Compound & Symmetry & Case & Functional & Remark & Result \\
\hline
tetragonal LaTiGe & P4/nmm & (100) surface plane, 6.2 Å film & DFT (PBEsol) & doubtful & net magnetic moment μ 0.16 Bohr magnetons per atom \\
tetragonal RuIr$_5$ & P4/mmm & (110) surface plane, 3.8 Å film & hybrid DFT (HSE06) & - & calculated band gap 0.00 eV \\
orthorhombic ordered Sn$_{0.375}$Si$_{0.125}$Ge$_{0.5}$ & Amm2 & neutral antisite Ge on the Sn sublattice (GeSn) (next to 2 Ge and 2 Sn), 32-atom cell & DFT (PBEsol) & - & near-Fermi-level density of states (DOS, window half-width ≈ 0.4 eV) 0.106 states/eV per atom \\
orthorhombic LaAl$_4$ & Immm & Hf on the La site (HfLa), 1 in 5 & PET-OMAD-S (machine-learned potential) & - & ΔE$_{sub}$ 1.83 eV \\
monoclinic In$_6$GaAs$_5$Sb$_2$ & Cm & neutral In vacancy (VIn) (site 6 of 6), 42-atom cell, from the pure elements & vdW-DF3-opt1 & doubtful: it includes the strain energy of another functional's geometry & defect formation enthalpy ΔH$_f$ 0.91 eV \\
MgCoB & P4/nmm & - & DFT (r2SCAN) & - & mean atomic volume 11.5 Å3/atom \\
monoclinic K$_2$CdSnS$_4$ & C2 & (100) surface plane, 14.2 Å film & MACE-MPA-0 (machine-learned potential) & - & surface energy γ 0.22 J m⁻² \\
trigonal Be$_3$ZnCd$_2$Se$_3$Te$_3$ & P31m & (10$\bar{1}$0) surface plane, 18.3 Å film & sX-LDA & - & valence band maximum below the vacuum level 5.96 eV \\
cubic CaPtGe & P2$_1$3 & Ta on the Ca site (TaCa), 1 in 8 & GAM & doubtful: it includes the strain energy of another functional's geometry & ΔE$_{sub}$ 2.61 eV \\
NbNiGe & I4/mmm & Sb substituting for Ge, 1 in 10 & r2SCAN+SOC & doubtful: it includes the strain energy of another functional's geometry & ΔE$_{sub}$ 1.19 eV \\
monoclinic Ba$_4$Ge$_2$O & P2$_1$/m & Pb on the Ge site (PbGe) (site 1 of 2), 1 in 8 & MS-B86bl & doubtful: it includes the strain energy of another functional's geometry & ΔE$_{sub}$ -0.20 eV \\
trigonal ordered Sc$_{0.375}$In$_{0.375}$Al$_{0.25}$N & P3m1 & neutral O interstitial (O$_{i}$), 32-atom cell, from the pure elements & hybrid DFT (HSE06) & - & defect formation enthalpy ΔH$_f$ 0.44 eV \\
Ca3LaPd4 & P4/mmm & Ba substituting for La, 1 in 4 & r2SCAN+SOC & doubtful & near-Fermi-level density of states (DOS, window half-width ≈ 0.4 eV) 0.327 states/eV per atom \\
monoclinic YMoN$_3$ & P2$_1$/m & (010) surface plane, 3.6 Å film & hybrid DFT (HSE06) & - & average nearest-neighbor distance 1.863 Å; slab thickness between the outermost nuclei 2.201 Å; shortest interatomic contact 1.717 Å \\
tetragonal Mg$_{12}$In$_3$Bi & P4/mmm & neutral Mg vacancy (VMg) (site 1 of 5), 32-atom cell & DFT (LDA) & - & near-Fermi-level density of states (DOS, window half-width ≈ 0.4 eV) 0.395 states/eV per atom \\
tetragonal Ta$_4$Ru & I4/m & (110) surface plane, 5.1 Å film & PBEsol+DMFT & - & largest lasting magnetic moment of any d shell in the paramagnetic regime 0.172 Bohr magnetons; largest instantaneous d-shell magnetic moment 1.515 Bohr magnetons; mass enhancement factor 1.050 \\